Simulation summary

compound & space group & case & method & formation energy E$_f$ [eV] \\
\hline
monoclinic Cu$_2$InAlS$_2$Se$_2$ & C2 & neutral V$_{\mathrm{Al}}$, relative to the pure elements, supercell of 32 atoms & GGA-PBEsol & 3.41 \\